Calculated properties

r²SCAN+U and HSE06 run on Mn2FeNbO6 (space group R3) (remark: signs depend on the cell's orientation) finished: d11 coefficient = -1.2 pC/N, d14 coefficient = 4.3 pC/N, d15 coefficient = 27.3 pC/N, d22 coefficient = 7.5 pC/N, d31 coefficient = -1.0 pC/N, d33 coefficient = 13.0 pC/N
r²SCAN+SOC run on Bi4GeSe7 (space group P-3m1), electron carriers (remark: The undoped crystal's own electrons and holes change the coefficient by 10 μV/K or more up to 10¹⁸ per cm³ at 300 K, up to 10¹⁹ at 600 K and up to 10¹⁹ at 900 K, and the second set's often at heavier doping and lower temperature too. Those values hang on the gap, and on giving electrons and holes the same relaxation time. r2SCAN usually makes a gap too narrow. HSE06 gives these bands a gap of 0.23 eV) finished: maximum S²σ/τ at 600 K for abs(S) ≥ 100 μV/K = 4.4 ×10¹⁰ W/(m K² s), maximum S²σ/τ at 900 K for abs(S) ≥ 100 μV/K = 9.4 ×10¹⁰ W/(m K² s)
r²SCAN+U run on 3R-CuCrO2 finished: max. phonon frequency = 745 cm^-1, highest long-wavelength LO phonon frequency ωLO = 744 cm^-1, phonon band centre = 377 cm^-1, ΘD from the first moment of the phonon DOS = 724 K, maximum phonon gap = 7 cm^-1, ZPE = 70.2 meV per atom
HSE06+SOC run on HgCdSe2 (space group Pmn21), valence-band holes finished: thermoelectric power (TEP) at 900 K with doping of 1e+18 per cubic centimetre = -34 uV/K, thermoelectric power (TEP) at 900 K with doping of 1e+19 per cubic centimetre = 426 uV/K, thermoelectric power (TEP) at 900 K with doping of 1e+20 per cubic centimetre = 260 uV/K, thermoelectric power (TEP) at 900 K with doping of 1e+21 per cubic centimetre = 112 uV/K